Q: What does r2SCAN+rVV10 give for a bilayer of GaSe-type In2SeTe (Se-In-In-Te from the bottom) on GaSe-type In2SeTe (Te-In-In-Se from the bottom) in AbbA AccA stacking (sites lettered from the bottom, anions in capitals) (remark: not checked against measurements)?
A: The total energy relative to AbbA BaaB stacking is 102.03 meV per unit cell and the interlayer distance between facing atomic planes is 3.919 Å.

Q: What does r2SCAN+rVV10 give for a bilayer of GaSe-type Ga2SSe (S-Ga-Ga-Se from the bottom) on GaS in AbbA AccA stacking (sites lettered from the bottom, anions in capitals, strained to a common lattice) (remark: not checked against measurements)?
A: The total energy relative to AbbA BaaB stacking is 66.24 meV per unit cell, the interlayer distance between facing atomic planes is 3.824 Å and the electrostatic potential difference (vacuum above minus vacuum below) is 215.0 mV.

Q: What does HSE06-D3(BJ) on r2SCAN+rVV10 geometries give for bilayer InTe (GaSe type), antiparallel, AbbA CbbC (stacking listed bottom to top, anions in uppercase) (remark: not checked against measurements; sensitive to the layer spacing, which this method didn't relax)?
A: The total energy relative to AbbA BaaB stacking is -16.34 meV per unit cell.